Simulation summary

We ran r²SCAN+rVV10 on C8H14O12Sr2 (P21/c) and found that its bulk-to-shear modulus ratio is 2.39, its longitudinal sound velocity is 5.21 km s⁻¹, its shear wave velocity is 2.70 km s⁻¹, its mean sound speed is 3.02 km s⁻¹, its characteristic Debye temperature Θ is 427 K and its minimum lattice thermal conductivity is 1.3 W/m·K.
When Ni$_{4}$Sc$_{5}$Si$_{6}$ (Immm, orthorhombic) is calculated with r2SCAN (remark: metallic, and in good metals electrons carry most of the heat), the bulk-to-shear modulus ratio is 1.57, the longitudinal sound velocity is 7.35 km s⁻¹, the shear wave velocity is 4.32 km s⁻¹, the mean sound speed is 4.79 km s⁻¹, the characteristic Debye temperature Θ is 575 K and the minimum lattice thermal conductivity is 1.4 W/m·K.
When CuGdBaSe$_{3}$ (Cmcm, orthorhombic) is calculated with r²SCAN+rVV10, the bulk-to-shear modulus ratio is 1.90, the longitudinal sound velocity is 3.72 km s⁻¹, the shear wave velocity is 2.07 km s⁻¹, the mean sound speed is 2.31 km s⁻¹, the characteristic Debye temperature Θ is 232 K and the minimum lattice thermal conductivity is 0.50 W/m·K.
We ran r2SCAN on LaTaN3 (Cm) and found that its bulk-to-shear modulus ratio is 1.81, its longitudinal sound velocity is 5.11 km s⁻¹, its shear wave velocity is 2.88 km s⁻¹, its mean sound speed is 3.20 km s⁻¹, its characteristic Debye temperature Θ is 399 K and its minimum lattice thermal conductivity is 1.1 W/m·K.
We ran r2SCAN on Zr8C4ON3 (R-3m) (remark: metallic, and in good metals electrons carry most of the heat) and found that its bulk-to-shear modulus ratio is 1.43, its longitudinal sound velocity is 8.19 km s⁻¹, its shear wave velocity is 4.93 km s⁻¹, its mean sound speed is 5.45 km s⁻¹, its characteristic Debye temperature Θ is 698 K and its minimum lattice thermal conductivity is 1.9 W/m·K.
We ran r²SCAN+rVV10 on C7H11NO5 (P-1) and found that its bulk-to-shear modulus ratio is 3.10, its longitudinal sound velocity is 4.19 km s⁻¹, its shear wave velocity is 1.99 km s⁻¹, its mean sound speed is 2.24 km s⁻¹, its characteristic Debye temperature Θ is 327 K and its minimum lattice thermal conductivity is 1.1 W/m·K.
When RhRu$_{2}$ScC (P4/mmm, tetragonal) is calculated with r2SCAN (remark: metallic, and in good metals electrons carry most of the heat), the bulk-to-shear modulus ratio is 1.73, the longitudinal sound velocity is 6.98 km s⁻¹, the shear wave velocity is 3.99 km s⁻¹, the mean sound speed is 4.43 km s⁻¹, the characteristic Debye temperature Θ is 556 K and the minimum lattice thermal conductivity is 1.5 W/m·K.
When YInTeO6 (P-31c) is calculated with r2SCAN, the bulk-to-shear modulus ratio is 2.08, the longitudinal sound velocity is 6.38 km s⁻¹, the shear wave velocity is 3.45 km s⁻¹, the mean sound speed is 3.85 km s⁻¹, the characteristic Debye temperature Θ is 486 K and the minimum lattice thermal conductivity is 1.3 W/m·K.
We ran r2SCAN on Ir$_{4}$Ni$_{2}$Hf$_{2}$B (I4/mmm, tetragonal) (remark: metallic, and in good metals electrons carry most of the heat) and found that its bulk-to-shear modulus ratio is 2.35, its longitudinal sound velocity is 4.93 km s⁻¹, its shear wave velocity is 2.57 km s⁻¹, its mean sound speed is 2.88 km s⁻¹, its characteristic Debye temperature Θ is 358 K and its minimum lattice thermal conductivity is 0.98 W/m·K.
We ran r²SCAN+rVV10 on Al$_{2}$Ba$_{3}$As$_{4}$ (Pnma, orthorhombic) and found that its bulk-to-shear modulus ratio is 1.72, its longitudinal sound velocity is 3.94 km s⁻¹, its shear wave velocity is 2.26 km s⁻¹, its mean sound speed is 2.51 km s⁻¹, its characteristic Debye temperature Θ is 243 K and its minimum lattice thermal conductivity is 0.50 W/m·K.
When CoScP (Pnma, orthorhombic) is calculated with r2SCAN (remark: metallic, and in good metals electrons carry most of the heat), the bulk-to-shear modulus ratio is 1.52, the longitudinal sound velocity is 7.31 km s⁻¹, the shear wave velocity is 4.33 km s⁻¹, the mean sound speed is 4.80 km s⁻¹, the characteristic Debye temperature Θ is 597 K and the minimum lattice thermal conductivity is 1.6 W/m·K.
When C$_{6}$H$_{4}$N$_{10}$S$_{2}$Zn (C2/c, monoclinic) is calculated with r²SCAN+rVV10, the bulk-to-shear modulus ratio is 2.87, the longitudinal sound velocity is 3.46 km s⁻¹, the shear wave velocity is 1.69 km s⁻¹, the mean sound speed is 1.89 km s⁻¹, the characteristic Debye temperature Θ is 243 K and the minimum lattice thermal conductivity is 0.70 W/m·K.
When SnIn$_{2}$SiP$_{4}$ (Fmm2, orthorhombic) is calculated with r2SCAN (remark: metallic, and in good metals electrons carry most of the heat), the bulk-to-shear modulus ratio is 1.78, the longitudinal sound velocity is 4.86 km s⁻¹, the shear wave velocity is 2.75 km s⁻¹, the mean sound speed is 3.06 km s⁻¹, the characteristic Debye temperature Θ is 318 K and the minimum lattice thermal conductivity is 0.70 W/m·K.
When VAu$_{3}$Se$_{4}$ (P$\bar{4}$3m, cubic) is calculated with r²SCAN+rVV10, the bulk-to-shear modulus ratio is 2.49, the longitudinal sound velocity is 2.69 km s⁻¹, the shear wave velocity is 1.38 km s⁻¹, the mean sound speed is 1.54 km s⁻¹, the characteristic Debye temperature Θ is 154 K and the minimum lattice thermal conductivity is 0.34 W/m·K.
We ran r²SCAN+rVV10 on Nb$_{2}$SiTe$_{4}$ (P2$_{1}$/c, monoclinic) and found that its bulk-to-shear modulus ratio is 1.46, its longitudinal sound velocity is 3.42 km s⁻¹, its shear wave velocity is 2.05 km s⁻¹, its mean sound speed is 2.27 km s⁻¹, its characteristic Debye temperature Θ is 228 K and its minimum lattice thermal conductivity is 0.48 W/m·K.
When CaN (C2/m, monoclinic) is calculated with r2SCAN, the bulk-to-shear modulus ratio is 1.50, the longitudinal sound velocity is 6.42 km s⁻¹, the shear wave velocity is 3.81 km s⁻¹, the mean sound speed is 4.22 km s⁻¹, the characteristic Debye temperature Θ is 484 K and the minimum lattice thermal conductivity is 1.2 W/m·K.
We ran r²SCAN+rVV10 on NbCuK$_{2}$Se$_{4}$ (Fddd, orthorhombic) and found that its bulk-to-shear modulus ratio is 2.27, its longitudinal sound velocity is 3.02 km s⁻¹, its shear wave velocity is 1.59 km s⁻¹, its mean sound speed is 1.78 km s⁻¹, its characteristic Debye temperature Θ is 174 K and its minimum lattice thermal conductivity is 0.37 W/m·K.
When ordered Sr$_{0.5}$Ca$_{0.5}$Pd$_{2}$ (F$\bar{4}$3m, cubic) is calculated with r2SCAN (remark: metallic, and in good metals electrons carry most of the heat), the bulk-to-shear modulus ratio is 2.70, the longitudinal sound velocity is 4.30 km s⁻¹, the shear wave velocity is 2.14 km s⁻¹, the mean sound speed is 2.40 km s⁻¹, the characteristic Debye temperature Θ is 266 K and the minimum lattice thermal conductivity is 0.66 W/m·K.
When Bi$_{4}$Ca$_{4}$Sr$_{3}$ (Immm, orthorhombic) is calculated with r²SCAN+rVV10 (remark: metallic, and in good metals electrons carry most of the heat), the bulk-to-shear modulus ratio is 1.80, the longitudinal sound velocity is 3.29 km s⁻¹, the shear wave velocity is 1.86 km s⁻¹, the mean sound speed is 2.07 km s⁻¹, the characteristic Debye temperature Θ is 187 K and the minimum lattice thermal conductivity is 0.36 W/m·K.
We ran r2SCAN on HfTi2NiPd3As4 (Pm) (remark: metallic, and in good metals electrons carry most of the heat) and found that its bulk-to-shear modulus ratio is 2.38, its longitudinal sound velocity is 5.04 km s⁻¹, its shear wave velocity is 2.61 km s⁻¹, its mean sound speed is 2.92 km s⁻¹, its characteristic Debye temperature Θ is 341 K and its minimum lattice thermal conductivity is 0.88 W/m·K.
When Pd$_{3}$LaSi$_{2}$ (C2/m, monoclinic) is calculated with r2SCAN (remark: metallic, and in good metals electrons carry most of the heat), the bulk-to-shear modulus ratio is 2.57, the longitudinal sound velocity is 5.01 km s⁻¹, the shear wave velocity is 2.53 km s⁻¹, the mean sound speed is 2.84 km s⁻¹, the characteristic Debye temperature Θ is 325 K and the minimum lattice thermal conductivity is 0.83 W/m·K.
When Nb4AlB (P4/mcc) is calculated with r2SCAN (remark: metallic, and in good metals electrons carry most of the heat), the bulk-to-shear modulus ratio is 1.74, the longitudinal sound velocity is 6.76 km s⁻¹, the shear wave velocity is 3.86 km s⁻¹, the mean sound speed is 4.29 km s⁻¹, the characteristic Debye temperature Θ is 511 K and the minimum lattice thermal conductivity is 1.3 W/m·K.
When Ti$_{5}$Si$_{2}$Sb$_{2}$ (Cmce, orthorhombic) is calculated with r2SCAN (remark: metallic, and in good metals electrons carry most of the heat), the bulk-to-shear modulus ratio is 2.31, the longitudinal sound velocity is 5.82 km s⁻¹, the shear wave velocity is 3.05 km s⁻¹, the mean sound speed is 3.41 km s⁻¹, the characteristic Debye temperature Θ is 391 K and the minimum lattice thermal conductivity is 0.98 W/m·K.
We ran r²SCAN+U on Mg(VO)$_{2}$(PO$_{4}$)$_{2}$·4H$_{2}$O (I4/m, tetragonal) and found that its bulk-to-shear modulus ratio is 2.42, its longitudinal sound velocity is 6.81 km s⁻¹, its shear wave velocity is 3.52 km s⁻¹, its mean sound speed is 3.94 km s⁻¹, its characteristic Debye temperature Θ is 549 K and its minimum lattice thermal conductivity is 1.7 W/m·K.